Simulation summary

Compound	Symmetry	System	Method	Remark	Result
TiSiC₂	P3m1	+0.75% (0001) biaxial strain	DFT-PBEsol	-	harmonic mean of the directional hole effective masses 0.339 m_0; total energy per atom referenced to zero strain 1.108 meV atom⁻¹; average in-plane stress (tensile positive) 2.067 GPa
TiSiN2O	Cc	-	DFT-PBEsol	doubtful	harmonic mean of the directional hole effective masses 1.919 m_0
ordered W₀.₂₅Mo₀.₇₅S₂	Imm2	+1.6% (010) biaxial strain, out-of-plane dimension fixed	GFN1-xTB (tight binding)	doubtful: it relaxed to a cell whose proportions differ from the given one's by over 8%	harmonic mean of the directional hole effective masses 0.909 m_0; total energy per atom referenced to zero strain 5.581 meV atom⁻¹; average in-plane stress (tensile positive) 3.077 GPa
ordered ZnSe₀.₅Te₀.₅	P3m1	-	WC	-	harmonic mean of the directional hole effective masses 0.160 m_0
MgCdZn2Si2O8	C2	-	SCAN	doubtful	harmonic mean of the directional hole effective masses 2.810 m_0
ordered Sn₀.₂Si₀.₈C	P3m1	-	GLLB-SC	-	harmonic mean of the directional hole effective masses 0.589 m_0
CaCo2S4	Fd-3m	-	DFT-r2SCAN	-	harmonic mean of the directional hole effective masses 2.014 m_0
SnSi₂Ge₃	Imm2	-	DFT-PBEsol	doubtful: the gap is so narrow that the bands may be inverted	harmonic mean of the directional hole effective masses 0.082 m_0
Li₂NbAsO₆	R3	-	DFT-PBE	doubtful	harmonic mean of the directional hole effective masses 3.046 m_0
Hf₂ZrTiO₈	R3m	under 8 GPa	r²SCAN+D3(BJ)-ATM	-	harmonic mean of the directional hole effective masses 0.745 m_0
PbHgS₂	P3m1	with the lattice vectors of PbCdS₂	DFT-PBEsol	-	harmonic mean of the directional hole effective masses 0.637 m_0
PbCdCl₄	P2/m	-	DFT (LDA)	-	harmonic mean of the directional hole effective masses 1.357 m_0